Simulation summary

According to LDA on r²SCAN+rVV10 geometries, a freestanding anatase-phase (I41/amd) TiO2 nanosheet with (101) faces and 6 cation layers (2×1 cell, bare, doped with 2 Lu for Ti and 1 O vacancy per 39 Å² cell, dopants in the outermost cation layer) (remark: the same calculation in r2SCAN+rVV10 missed its lab check) has an E_seg of Lu from mid-film, negative = favorable of -0.177 eV per Lu.